Calculated properties

Compound	Space group	System	Functional	Remark	Mean electron effective mass [m_e]
Cr2GeO4F2	Pnma	-	r2SCAN+rVV10	not the ground state	1.42
Cd3Mg3S5Se	Cm, #8	-	PBEsol	-	0.18
HfVO4	P-4m2, #115	-	mBJ	doubtful	1.35
ordered NaTa0.5Nb0.5O3	R3, #146	under uniaxial strain of +0.5% in the [0001] direction	PBE	-	0.75
ordered Na0.5Li0.5NbO3	R3, #146	shear strain of +2.25% between the [0001] and [11-20] directions	PBEsol	-	1.06
LaAlTa2S8	C2, #5	-	PBE	doubtful	1.66
LiCuS	P63/mmc	+3% biaxial strain in the (0001) plane, other dimensions held	PBEsol	-	0.11
Na3Li3CdBr8	C2/m, #12	+0.75% biaxial strain parallel to (100)	PBEsol	-	0.37
calcite LuBO3	R-3c, #167	+2% biaxial strain parallel to (0001)	PBE+D3(BJ)	-	0.44
ordered In0.5Ga0.5S0.5Se0.5	Pm, #6	-	PBE+D3(BJ)	-	0.12
Ba2HfPbO6	Cmmm, #65	lattice parameters set to Sr2HfPbO6 values	LDA	-	0.23
LaYSc2O6	P-3m1, #164	+1% biaxial strain parallel to (10-10)	LDA	-	0.94